Calculated properties

According to rev-vdW-DF2, CH3NCCH2 on η2-CuAl(001) with mixed Al/Cu termination (cell axes ordered b < c < a) has a d_min(C–Al), adsorbate C to surface Al of 2.06 Å, a d_min(N–Al), adsorbate N to surface Al of 1.95 Å, a length of the longest C-H bond within the adsorbed species of 1.11 Å, a C–C bond length in the adsorbate of 1.44 Å and a length of the longest C-N bond within the adsorbed species of 1.47 Å.
At the rev-vdW-DF2 level, CHCHCCH surface species on a NiAl(100) slab with aluminum termination shows a d_min(C–Al), adsorbate C to surface Al of 1.99 Å, a C–H bond length in the adsorbate of 1.10 Å and a r_max(C–C), adsorbate-internal bonds of 1.51 Å.